Computed values

Co₃NiSi₈ (No. 12), -3.6% uniaxial strain parallel to [001] by GFN1-xTB (tight binding) => E_strain 6.940 meV atom⁻¹, uniaxial stress σ (positive in tension) -4.480 GPa